Calculated properties

Formula & Space group & Theory & Remark & Energy of mixing from K and Ag in the Fm-3m structure [meV/atom] \\
\hline
tetragonal KAg & P4/mmm & PBE & doubtful: the cell and its end members may not have kept one structure & 84.00 \\